Simulation summary

a (1 0 1)-oriented Rh$_{4}$Pt surface (I4/m) (film 9.7 angstroms in thickness) was studied in vdW-DF3-opt1, where its density of states within about 0.2 eV of the Fermi level equals 1.610 states/eV per atom.